First-principles data

Task: estimate the MS-PBEl result for the neutral C self-interstitial in Ru$_{2}$YGeC in Cmcm, orthorhombic (30 atoms per supercell).
Answer: electronic density of states near the Fermi level (within about 0.4 eV) 0.473 states/eV per atom

Task: estimate the DFT (LDA) result for Zr substituting for Mo in α-MoB2 in P6/mmm (12.5% Zr).
Answer: electronic density of states near the Fermi level (within about 0.4 eV) 0.447 states/eV per atom

Task: estimate the hybrid DFT (HSE06) result for a neutral Pd antisite on the Sc site (next to 12 Cu and 4 Sc) in Cu$_{8}$PdSc$_{3}$ in P3m1, trigonal (36 atoms per supercell).
Answer: electronic density of states near the Fermi level (within about 0.4 eV) 0.446 states/eV per atom

Q: What does r2SCAN+SOC give for a neutral Ta vacancy in Nb$_{3}$TaC$_{2}$N$_{2}$ in P$\bar{6}$m2, hexagonal (32 atoms per supercell)?
A: The electronic density of states near the Fermi level (within about 0.4 eV) is 0.322 states/eV per atom.